First-principles data

When Ca2MgPt2 [No. 71] is calculated with r²SCAN (remark: not checked against measurements), the specific Sharvin conductance, (111) plane is 0.541 ×10¹⁵ S/m² and the ballistic conductance per area, mean over all planes is 0.509 ×10¹⁵ S/m².
When CrB-type HfAl [Cmcm] (r2SCAN structure, axes a < c < b) is calculated with r²SCAN + spin-orbit coupling, the specific Sharvin conductance, (001) plane is 0.421 ×10¹⁵ S/m², the specific Sharvin conductance, (100) plane is 0.829 ×10¹⁵ S/m², the specific Sharvin conductance, (010) plane is 0.404 ×10¹⁵ S/m², the specific Sharvin conductance, (110) plane is 0.811 ×10¹⁵ S/m², the specific Sharvin conductance, (101) plane is 0.739 ×10¹⁵ S/m² and the specific Sharvin conductance, (011) plane is 0.417 ×10¹⁵ S/m².
We ran LAK on SrTl [No. 221] (r2SCAN structure) and found that its specific Sharvin conductance, (001) plane is 0.455 ×10¹⁵ S/m², its specific Sharvin conductance, (110) plane is 0.558 ×10¹⁵ S/m² and its specific Sharvin conductance, (111) plane is 0.610 ×10¹⁵ S/m².
We ran GGA-PBEsol on Ca2Ag7 [No. 63] (r2SCAN structure, axes b < a < c) and found that its specific Sharvin conductance, (001) plane is 0.480 ×10¹⁵ S/m², its specific Sharvin conductance, (100) plane is 0.428 ×10¹⁵ S/m², its specific Sharvin conductance, (010) plane is 0.418 ×10¹⁵ S/m², its specific Sharvin conductance, (110) plane is 0.421 ×10¹⁵ S/m², its specific Sharvin conductance, (101) plane is 0.449 ×10¹⁵ S/m² and its specific Sharvin conductance, (011) plane is 0.432 ×10¹⁵ S/m².
When SnNb3S6 [P6322] (r2SCAN structure) is calculated with r²SCAN + spin-orbit coupling, the specific Sharvin conductance, (0001) plane is 0.0512 ×10¹⁵ S/m², the specific Sharvin conductance, (10-10) plane is 0.251 ×10¹⁵ S/m², the specific Sharvin conductance, (11-20) plane is 0.251 ×10¹⁵ S/m² and the specific Sharvin conductance, (10-11) plane is 0.238 ×10¹⁵ S/m².
When Lu5Sn3 [No. 193] (r2SCAN structure) is calculated with GGA-PBEsol, the specific Sharvin conductance, (0001) plane is 0.220 ×10¹⁵ S/m², the specific Sharvin conductance, (10-10) plane is 0.182 ×10¹⁵ S/m², the specific Sharvin conductance, (11-20) plane is 0.184 ×10¹⁵ S/m² and the specific Sharvin conductance, (10-11) plane is 0.210 ×10¹⁵ S/m².
We ran TASK on Cu2Al3 [No. 164] (remark: not checked against measurements) and found that its specific Sharvin conductance, (0001) plane is 0.522 ×10¹⁵ S/m², its specific Sharvin conductance, (10-10) plane is 0.549 ×10¹⁵ S/m², its specific Sharvin conductance, (11-20) plane is 0.538 ×10¹⁵ S/m², its specific Sharvin conductance, (10-11) plane is 0.540 ×10¹⁵ S/m² and its ballistic conductance per area, mean over all planes is 0.521 ×10¹⁵ S/m².
We ran LAK on Sr3Tl5 [No. 63] (r2SCAN structure, axes b < a < c) and found that its specific Sharvin conductance, (111) plane is 0.246 ×10¹⁵ S/m².
When B20 RhGe (r2SCAN structure) is calculated with r²SCAN, the specific Sharvin conductance, (001) plane is 0.125 ×10¹⁵ S/m², the specific Sharvin conductance, (110) plane is 0.122 ×10¹⁵ S/m² and the specific Sharvin conductance, (111) plane is 0.123 ×10¹⁵ S/m².
We ran HSE06 on LiCaGe2 [No. 62] (r2SCAN structure, axes b < a < c) and found that its specific Sharvin conductance, (001) plane is 0.188 ×10¹⁵ S/m², its specific Sharvin conductance, (100) plane is 0.206 ×10¹⁵ S/m², its specific Sharvin conductance, (010) plane is 0.332 ×10¹⁵ S/m², its specific Sharvin conductance, (110) plane is 0.331 ×10¹⁵ S/m², its specific Sharvin conductance, (101) plane is 0.193 ×10¹⁵ S/m² and its specific Sharvin conductance, (011) plane is 0.323 ×10¹⁵ S/m².
When La2Rh3Si5 [No. 72] (r2SCAN structure, axes c < a < b) is calculated with GGA-PBEsol, the specific Sharvin conductance, (001) plane is 0.363 ×10¹⁵ S/m², the specific Sharvin conductance, (100) plane is 0.249 ×10¹⁵ S/m², the specific Sharvin conductance, (010) plane is 0.301 ×10¹⁵ S/m², the specific Sharvin conductance, (110) plane is 0.281 ×10¹⁵ S/m², the specific Sharvin conductance, (101) plane is 0.337 ×10¹⁵ S/m² and the specific Sharvin conductance, (011) plane is 0.355 ×10¹⁵ S/m².
When Ir (r2SCAN structure) is calculated with GGA-PBEsol, the specific Sharvin conductance, (001) plane is 2.04 ×10¹⁵ S/m², the specific Sharvin conductance, (110) plane is 2.03 ×10¹⁵ S/m² and the specific Sharvin conductance, (111) plane is 1.91 ×10¹⁵ S/m².
When In3Te4 [R-3m] (r2SCAN structure) is calculated with LAK (remark: without dispersion, so weakly bound layers or chains may lie too far apart), the specific Sharvin conductance, (0001) plane is 0.0647 ×10¹⁵ S/m², the specific Sharvin conductance, (10-10) plane is 0.213 ×10¹⁵ S/m², the specific Sharvin conductance, (11-20) plane is 0.211 ×10¹⁵ S/m² and the specific Sharvin conductance, (10-11) plane is 0.212 ×10¹⁵ S/m².
We ran r²SCAN on TaPt2 [Cmcm] (r2SCAN structure, axes c < b < a) and found that its specific Sharvin conductance, (111) plane is 0.475 ×10¹⁵ S/m².
When Li2Sb [No. 190] (r2SCAN structure) is calculated with LAK, the specific Sharvin conductance, (0001) plane is 0.236 ×10¹⁵ S/m², the specific Sharvin conductance, (10-10) plane is 0.0338 ×10¹⁵ S/m², the specific Sharvin conductance, (11-20) plane is 0.0347 ×10¹⁵ S/m² and the specific Sharvin conductance, (10-11) plane is 0.175 ×10¹⁵ S/m².
We ran LAK on RuSb [No. 62] (r2SCAN structure, axes b < a < c) and found that its specific Sharvin conductance, (001) plane is 0.537 ×10¹⁵ S/m², its specific Sharvin conductance, (100) plane is 0.530 ×10¹⁵ S/m², its specific Sharvin conductance, (010) plane is 0.679 ×10¹⁵ S/m², its specific Sharvin conductance, (110) plane is 0.672 ×10¹⁵ S/m², its specific Sharvin conductance, (101) plane is 0.505 ×10¹⁵ S/m² and its specific Sharvin conductance, (011) plane is 0.688 ×10¹⁵ S/m².
When TaGe2 [P6222] (r2SCAN structure) is calculated with r²SCAN + spin-orbit coupling, the specific Sharvin conductance, (0001) plane is 0.363 ×10¹⁵ S/m², the specific Sharvin conductance, (10-10) plane is 0.418 ×10¹⁵ S/m², the specific Sharvin conductance, (11-20) plane is 0.431 ×10¹⁵ S/m² and the specific Sharvin conductance, (10-11) plane is 0.425 ×10¹⁵ S/m².
When Ni3Sn [No. 59] (with the a axis shorter than b) is calculated with r²SCAN (remark: not checked against measurements), the specific Sharvin conductance, (001) plane is 0.753 ×10¹⁵ S/m², the specific Sharvin conductance, (100) plane is 0.771 ×10¹⁵ S/m², the specific Sharvin conductance, (010) plane is 0.674 ×10¹⁵ S/m², the specific Sharvin conductance, (110) plane is 0.760 ×10¹⁵ S/m², the specific Sharvin conductance, (101) plane is 0.809 ×10¹⁵ S/m² and the specific Sharvin conductance, (011) plane is 0.699 ×10¹⁵ S/m².
We ran LAK on hexagonal Laves phase TaCr2 (r2SCAN structure) and found that its specific Sharvin conductance, (0001) plane is 0.659 ×10¹⁵ S/m², its specific Sharvin conductance, (10-10) plane is 0.507 ×10¹⁵ S/m², its specific Sharvin conductance, (11-20) plane is 0.524 ×10¹⁵ S/m² and its specific Sharvin conductance, (10-11) plane is 0.543 ×10¹⁵ S/m².
When delta-Pd2Al3 (r2SCAN structure) is calculated with GGA-PBEsol, the specific Sharvin conductance, (0001) plane is 0.453 ×10¹⁵ S/m², the specific Sharvin conductance, (10-10) plane is 0.566 ×10¹⁵ S/m², the specific Sharvin conductance, (11-20) plane is 0.556 ×10¹⁵ S/m² and the specific Sharvin conductance, (10-11) plane is 0.540 ×10¹⁵ S/m².
We ran r²SCAN on L12 Pt3Ag (remark: not checked against measurements) and found that its specific Sharvin conductance, (001) plane is 1.07 ×10¹⁵ S/m², its specific Sharvin conductance, (110) plane is 1.07 ×10¹⁵ S/m², its specific Sharvin conductance, (111) plane is 1.04 ×10¹⁵ S/m² and its ballistic conductance per area, mean over all planes is 1.07 ×10¹⁵ S/m².
We ran LAK on Y3Os8B6 [No. 69] (r2SCAN structure, axes a < b < c) and found that its specific Sharvin conductance, (111) plane is 0.471 ×10¹⁵ S/m².
When CsCl-type LaZn (r2SCAN structure) is calculated with LAK (remark: the lattice has imaginary phonons at 295 K in one or more functionals), the specific Sharvin conductance, (001) plane is 0.560 ×10¹⁵ S/m², the specific Sharvin conductance, (110) plane is 0.610 ×10¹⁵ S/m² and the specific Sharvin conductance, (111) plane is 0.626 ×10¹⁵ S/m².
We ran GGA-PBEsol on MgGa2 [Pbam] (r2SCAN structure, axes c < a < b) and found that its specific Sharvin conductance, (111) plane is 0.535 ×10¹⁵ S/m².